Simulation summary

Within r²SCAN shifted to the HSE06 gap, Rb3AcTa2O8 (space group P-3m1) is found to have a long-wavelength limit of the optical refractive index n∞ of 1.73, an electronic dielectric constant of 2.99, a refractive index at 589 nm of 1.75, a zero-frequency electronic birefringence Δn(0) of 0.051, a birefringence at a wavelength of 589 nm of 0.054 and a Vd of 45.

Within r2SCAN, RhZn4Ga (space group C2/c) is found to have an ε2^inter(3 eV) of 22 and an ε2^inter(5 eV) of 8.4.

Within r2SCAN, D023 TiAl3 (remark: metallic, and in good metals electrons carry most of the heat) is found to have a κel at 300 K from the Wiedemann–Franz relation of 68 W/(m·K), a K/G of 1.23, a vl of 8.37 km/s, a transverse wave speed cT of 5.23 km/s, an average acoustic velocity of 5.76 km/s, a TD of 687 K and a minimum phonon thermal conductivity of 1.7 W/(m·K).

Within r2SCAN, EuCo2Si2 (space group I4/mmm) is found to have a modulus of the cobalt nuclear quadrupole coupling e²Qq/h of 34.7 MHz, a highest nuclear quadrupole resonance frequency of cobalt of 7.44 MHz, an electric field gradient Vzz at Si of 2.94 ×10²¹ V/m² and a ηQ(Si) of 0.00.